DFT results

With r2SCAN+rVV10 with HSE06 band edges, we obtain for cubic Ar (110) covered by cubic Laves phase YPt2 (110) (remark: this method failed a lab check: a barrier's change between two metals on one substrate) a Schottky barrier to the conduction band of 3.21 eV and a Schottky barrier to the valence band of 7.21 eV. With r2SCAN+rVV10 with HSE06 band edges, we obtain for monolayer WSi2N4 on WSi2(110) (remark: this method failed a lab check: a barrier's change between two contacts, against spectra) a Schottky barrier to the conduction band of 1.018 eV and a Schottky barrier to the valence band of 1.676 eV.